DFT results

monoclinic Cd1 Cs1 Li1 O2 (C2/m, monoclinic) | hybrid DFT (HSE06) | calculated E_g: 2.9 eV
cubic Fe1 Hf1 Ni4 (F-43m, cubic) | DFT (r2SCAN) | Re ε_r at 633 nm wavelength: -14 | imaginary permittivity ε″ at 633 nm: 24
tetragonal Au1 La5 Te4 (I4/m, tetragonal) | r²SCAN+rVV10 | volume: 33 A^3/atom
tetragonal C1 Co1 Mg1 Ru2 (P4/mmm, tetragonal) | DFT (r2SCAN) | EFG V_zz (Mg): -0.78 ×10²¹ V/m² | Mg quadrupolar asymmetry parameter η_Q: 0.00 | Mg quadrupolar coupling magnitude: 3.74 MHz | max. NQR freq. (Mg): 1.12 MHz | EFG V_zz (Co): -2.09 ×10²¹ V/m² | Co quadrupolar asymmetry parameter η_Q: 0.00
monoclinic Cd2 Rb2 S1 Te2 (C2/m, monoclinic) | r²SCAN+rVV10 | Te 5p orbital occupancy per atom: 5.1 | normalized first moment of the occupied Te 5p projected density of states about the VBM: -1.47 eV | S 3p orbital occupancy per atom: 5.4 | normalized first moment of the occupied S 3p projected density of states about the VBM: -1.21 eV
monoclinic In1 Sn3 (P21/m, monoclinic) | DFT (r2SCAN) | volume: 28 A^3/atom
monoclinic Cl2 Hg1 I2 In4 (C2/m, monoclinic) | r²SCAN+rVV10 shifted to the HSE06 gap | calculated absorption onset relative to the band gap: 0.68 eV | lowest photon energy with direct absorption coefficient α_dir ≥ 10 μm⁻¹: 1.64 eV | absorption coefficient at 589 nm from direct transitions: 33 per μm | ideal PCE at 0.5 μm absorber thickness (direct transitions only): 1.9 %
tetragonal Cu1 La1 O1 Sb1 (P4/nmm, tetragonal) | hybrid DFT (HSE06) | calculated E_g: 0.0 eV
cubic Hf1 O6 Sr2 Zr1 (Fm-3m, cubic) | r²SCAN shifted to the HSE06 gap | refractive index extrapolated to infinite wavelength: 1.96 | optical permittivity ε_opt: 3.85 | index of refraction at 589 nm: 2.00 | Abbe coefficient: 39 | lowest photon energy with direct absorption coefficient α_dir ≥ 1 μm⁻¹: 5.39 eV | calculated absorption onset relative to the band gap: 0.30 eV
tetragonal Co1 Ga4 Ru3 (P4/mmm, tetragonal) | DFT (r2SCAN) | shear modulus: 98.3 GPa | tensile modulus: 255 GPa | Poisson's coefficient ν: 0.30 | crystallographic density D_x: 10.2 g/cm^3 | bulk modulus of elasticity: 207 GPa | Ranganathan–Ostoja-Starzewski anisotropy index: 0.31
monoclinic sodium hexafluoroscandate (P21/c, monoclinic) | DFT (r2SCAN) | Sc 3d orbital occupancy per atom: 1.0 | normalized first moment of the occupied Sc 3d projected density of states about the VBM: -1.60 eV | F 2p orbital occupancy per atom: 5.7 | normalized first moment of the occupied F 2p projected density of states about the VBM: -0.86 eV
BiAlCrO6 (P42nm) | DFT (r2SCAN) | bulk modulus divided by modulus of rigidity: 2.33 | longitudinal wave velocity: 7.00 km/s | transverse wave speed c_T: 3.65 km/s | average elastic wave velocity v_m: 4.09 km/s | Debye temperature θ_D: 555 K | minimum phonon thermal conductivity: 1.7 W/(m K)
YSc3Se6 (P21/m) | r²SCAN shifted to the HSE06 gap | calculated absorption onset relative to the band gap: 0.54 eV | lowest photon energy with direct absorption coefficient α_dir ≥ 10 μm⁻¹: 2.63 eV | absorption coefficient at 589 nm from direct transitions: 3.7 per μm | ideal PCE at 0.5 μm absorber thickness (direct transitions only): 21.2 %
cubic Ba2BiTaO6 (Fm-3m, cubic) | r²SCAN + spin-orbit coupling | spin splitting of the valence band: 0.00 meV | linear spin-splitting coefficient for holes: 0.00 eV Å | SOC-induced conduction-band spin splitting: 0.00 meV | spin-splitting strength α in the conduction band: 0.00 eV Å
RbNa2B6O10Br (Pnma) | r²SCAN shifted to the HSE06 gap | lowest photon energy with direct absorption coefficient α_dir ≥ 1 μm⁻¹: 6.45 eV | calculated absorption onset relative to the band gap: 0.06 eV | lowest photon energy with direct absorption coefficient α_dir ≥ 10 μm⁻¹: 7.25 eV | absorption coefficient at 589 nm from direct transitions: 0.00 per μm | ideal PCE at 0.5 μm absorber thickness (direct transitions only): 0.0 %
monoclinic C2H8N2O7V2Zn2 (P21, monoclinic) | r²SCAN+U+rVV10 | energy separation between the two highest valence bands: 0.00 eV
LaNiSi2 (Cmmm) | DFT (r2SCAN) | DOS at E_F: 0.47 per eV per atom
hexagonal Ge1 Sr1 Zn1 (P63/mmc, hexagonal) | DFT (r2SCAN) | Zn quadrupolar coupling magnitude: 32.9 MHz | max. NQR freq. (Zn): 9.87 MHz | EFG V_zz (Ge): -1.94 ×10²¹ V/m² | Ge quadrupolar asymmetry parameter η_Q: 0.00 | Ge quadrupolar coupling magnitude: 9.19 MHz | max. NQR freq. (Ge): 1.53 MHz
NaTa3O8 (Ibam) | hybrid DFT (HSE06) | calculated E_g: 4.3 eV
monoclinic Cu2 Mg1 O8 V2 (C2/m, monoclinic) | r²SCAN+U | nearest-neighbour bond length d(V–O): 1.66 Å | nearest-neighbour bond length d(Cu–O): 1.96 Å | nearest-neighbour bond length d(Mg–O): 2.08 Å
orthorhombic Ge2 N2 O1 (Imm2, orthorhombic) | r²SCAN shifted to the HSE06 gap | lowest photon energy with direct absorption coefficient α_dir ≥ 1 μm⁻¹: 4.66 eV | calculated absorption onset relative to the band gap: 0.41 eV | lowest photon energy with direct absorption coefficient α_dir ≥ 10 μm⁻¹: 5.45 eV | absorption coefficient at 589 nm from direct transitions: 0.00 per μm | ideal PCE at 0.5 μm absorber thickness (direct transitions only): 0.0 %
trigonal Nb2 O7 Tl4 (P-3m1, trigonal) | r²SCAN+rVV10 | Tl 6s orbital occupancy per atom: 1.7 | normalized first moment of the occupied Tl 6s projected density of states about the VBM: -3.08 eV | Tl 6p orbital occupancy per atom: 0.7 | normalized first moment of the occupied Tl 6p projected density of states about the VBM: -2.84 eV | Nb 4d orbital occupancy per atom: 2.7 | normalized first moment of the occupied Nb 4d projected density of states about the VBM: -3.83 eV
KTaP2O6(P2O7) (P212121) | DFT (r2SCAN) | O 2p orbital occupancy per atom: 5.0 | normalized first moment of the occupied O 2p projected density of states about the VBM: -2.87 eV
orthorhombic B2 Ni5 Zr1 (Immm, orthorhombic) | DFT (r2SCAN) | average net Bader charge per Zr atom: 1.82 e | average net Bader charge per Ni atom: -0.18 e | average net Bader charge per B atom: -0.45 e